Computed values

Formula; System; Functional; Remark; ¹⁷O NMR quadrupolar coupling parameter C_Q [MHz]
non-crystalline InGaZnO4 formed by cooling at 3 kelvin per picosecond; "O atom (bonded to 2 Ga and 1 Zn; 2.76 Å from the defect) at an O vacancy holding one H (charge +1; as H on metal; the missing O was bonded to 2 In and 1 Ga; nearest metals Ga at 1.8 Å, In at 2.0 Å, In at 2.4 Å, Zn at 3.2 Å and Zn at 3.3 Å)"; HSE06 on r2SCAN geometries; "such values missed their lab check; a learned potential made the glass"; 5.33